formula & system & theory & remark & initial-state O 1s binding-energy shift (relative to its element's mean in the defect-free film) [eV] & initial-state O 1s binding-energy shift (relative to the same atom without the defect) [eV] \\
\hline
amorphous InGaZnO4 (cooled at 270 K/ps) & O atom (bonded to 2 In and 1 Zn; 3.16 Å from the defect) at an O vacancy holding one H (charge -1; as H on metal; the missing O was bonded to 2 In and 2 Ga; nearest metals Ga at 1.8 Å, Ga at 2.3 Å, In at 2.5 Å, Zn at 3.4 Å and In at 3.5 Å) & r2SCAN meta-GGA & not checked against measurements; a learned potential made the glass; the structure isn't a minimum in HSE06; it may ionize in a larger cell; metals trap two of the electrons, and in HSE06 such forms are almost never as stable as charge +1; includes a lasting rearrangement of the glass; without the cell's charged background, about 0.2 eV higher per unit of positive charge; with the core hole its sign may differ & -0.41 & 0.10 \\